monoclinic CaSeO4·2H2O in C2/c, #15, electrons in the conduction band / HSE06+SOC / absolute Seebeck coefficient S(T = 600 K) at doping level N = 1e+18 cm⁻³ -518 μV K⁻¹ / absolute Seebeck coefficient S(T = 600 K) at doping level N = 1e+19 cm⁻³ -321 μV K⁻¹ / absolute Seebeck coefficient S(T = 600 K) at doping level N = 1e+20 cm⁻³ -143 μV K⁻¹ / absolute Seebeck coefficient S(T = 600 K) at doping level N = 1e+21 cm⁻³ -36 μV K⁻¹
orthorhombic KCdF3 in Pnma, electrons / HSE06+SOC / absolute Seebeck coefficient S(T = 600 K) at doping level N = 1e+18 cm⁻³ -492 μV K⁻¹ / absolute Seebeck coefficient S(T = 600 K) at doping level N = 1e+19 cm⁻³ -297 μV K⁻¹ / absolute Seebeck coefficient S(T = 600 K) at doping level N = 1e+20 cm⁻³ -122 μV K⁻¹
pyrite-type palladium pernitride, electrons in the conduction band / HSE06+SOC / absolute Seebeck coefficient S(T = 600 K) at doping level N = 1e+18 cm⁻³ 3 μV K⁻¹ / absolute Seebeck coefficient S(T = 600 K) at doping level N = 1e+19 cm⁻³ -22 μV K⁻¹ / absolute Seebeck coefficient S(T = 600 K) at doping level N = 1e+20 cm⁻³ -152 μV K⁻¹ / absolute Seebeck coefficient S(T = 600 K) at doping level N = 1e+21 cm⁻³ -80 μV K⁻¹
orthorhombic InNOZn in Pmc21, #26, electrons in the conduction band / HSE06+SOC / absolute Seebeck coefficient S(T = 600 K) at doping level N = 1e+18 cm⁻³ -330 μV K⁻¹ / absolute Seebeck coefficient S(T = 600 K) at doping level N = 1e+19 cm⁻³ -152 μV K⁻¹ / absolute Seebeck coefficient S(T = 600 K) at doping level N = 1e+20 cm⁻³ -48 μV K⁻¹
monoclinic Cs2Se4Si in C2/m, #12, electrons in the conduction band / r2SCAN+SOC / absolute Seebeck coefficient S(T = 600 K) at doping level N = 1e+18 cm⁻³ -672 μV K⁻¹ / absolute Seebeck coefficient S(T = 600 K) at doping level N = 1e+19 cm⁻³ -473 μV K⁻¹ / absolute Seebeck coefficient S(T = 600 K) at doping level N = 1e+20 cm⁻³ -276 μV K⁻¹ / absolute Seebeck coefficient S(T = 600 K) at doping level N = 1e+21 cm⁻³ -80 μV K⁻¹
wurtz-kesterite Ag2S4SiZn, electrons in the conduction band / HSE06+SOC / absolute Seebeck coefficient S(T = 600 K) at doping level N = 1e+18 cm⁻³ -396 μV K⁻¹ / absolute Seebeck coefficient S(T = 600 K) at doping level N = 1e+19 cm⁻³ -207 μV K⁻¹ / absolute Seebeck coefficient S(T = 600 K) at doping level N = 1e+20 cm⁻³ -68 μV K⁻¹
monoclinic C4H5LiO2 in C2/c, #15, electrons in the conduction band / HSE06+SOC (remark: The electrons are so heavy that they may hop rather than move in bands, which the calculation assumes) / absolute Seebeck coefficient S(T = 600 K) at doping level N = 1e+18 cm⁻³ -782 μV K⁻¹ / absolute Seebeck coefficient S(T = 600 K) at doping level N = 1e+19 cm⁻³ -584 μV K⁻¹ / absolute Seebeck coefficient S(T = 600 K) at doping level N = 1e+20 cm⁻³ -385 μV K⁻¹ / absolute Seebeck coefficient S(T = 600 K) at doping level N = 1e+21 cm⁻³ -181 μV K⁻¹
chalcopyrite MgSb2Sn, p-type conduction / r2SCAN+SOC (remark: The undoped crystal's own electrons and holes change the coefficient by 10 μV/K or more up to 10¹⁹ per cm³ at 900 K, and the second set's often at heavier doping and lower temperature too. Those values hang on the gap, and on giving electrons and holes the same relaxation time. r2SCAN usually makes a gap too narrow. HSE06 gives these bands a gap of 0.85 eV) / absolute Seebeck coefficient S(T = 600 K) at doping level N = 1e+18 cm⁻³ 523 μV K⁻¹ / absolute Seebeck coefficient S(T = 600 K) at doping level N = 1e+19 cm⁻³ 332 μV K⁻¹ / absolute Seebeck coefficient S(T = 600 K) at doping level N = 1e+20 cm⁻³ 161 μV K⁻¹ / absolute Seebeck coefficient S(T = 600 K) at doping level N = 1e+21 cm⁻³ 58 μV K⁻¹
orthorhombic Ge2Mg6Si in Immm, #71, p-type conduction / HSE06+SOC / absolute Seebeck coefficient S(T = 600 K) at doping level N = 1e+18 cm⁻³ 326 μV K⁻¹ / absolute Seebeck coefficient S(T = 600 K) at doping level N = 1e+19 cm⁻³ 419 μV K⁻¹ / absolute Seebeck coefficient S(T = 600 K) at doping level N = 1e+20 cm⁻³ 234 μV K⁻¹ / absolute Seebeck coefficient S(T = 600 K) at doping level N = 1e+21 cm⁻³ 84 μV K⁻¹
triclinic cyclopentadienylzirconium tribromide in P-1, #2, p-type conduction / HSE06+SOC / absolute Seebeck coefficient S(T = 600 K) at doping level N = 1e+18 cm⁻³ 682 μV K⁻¹ / absolute Seebeck coefficient S(T = 600 K) at doping level N = 1e+19 cm⁻³ 484 μV K⁻¹ / absolute Seebeck coefficient S(T = 600 K) at doping level N = 1e+20 cm⁻³ 288 μV K⁻¹ / absolute Seebeck coefficient S(T = 600 K) at doping level N = 1e+21 cm⁻³ 100 μV K⁻¹
monoclinic F2O2Sr2 in C2/m, #12, electrons in the conduction band / r2SCAN+SOC / absolute Seebeck coefficient S(T = 600 K) at doping level N = 1e+18 cm⁻³ -726 μV K⁻¹ / absolute Seebeck coefficient S(T = 600 K) at doping level N = 1e+19 cm⁻³ -528 μV K⁻¹ / absolute Seebeck coefficient S(T = 600 K) at doping level N = 1e+20 cm⁻³ -332 μV K⁻¹ / absolute Seebeck coefficient S(T = 600 K) at doping level N = 1e+21 cm⁻³ -150 μV K⁻¹
hexagonal lithium peroxide in P-6m2, #187, electrons in the conduction band / r2SCAN+SOC / absolute Seebeck coefficient S(T = 600 K) at doping level N = 1e+18 cm⁻³ -663 μV K⁻¹ / absolute Seebeck coefficient S(T = 600 K) at doping level N = 1e+19 cm⁻³ -465 μV K⁻¹ / absolute Seebeck coefficient S(T = 600 K) at doping level N = 1e+20 cm⁻³ -273 μV K⁻¹ / absolute Seebeck coefficient S(T = 600 K) at doping level N = 1e+21 cm⁻³ -119 μV K⁻¹